Simulation summary

Formula & System & Functional & Remark & Preferred charge state with E$_F$ at the top of the valence band of monoclinic HfO$_2$ [e] & Equilibrium charge state q for E$_F$ at the monoclinic HfO$_2$ CBM [e] \\
\hline
oxygen vacancy with 2 incorporated fluorine atoms near the interface of monoclinic HfO$_2$(001) on amorphous SiO$_2$ & 0.7 Å into the monoclinic HfO2 from interface 1 & DFT-r2SCAN & one site in one model; shallow levels aren't counted; includes a wider rearrangement of the stack & 2 & 0.00 \\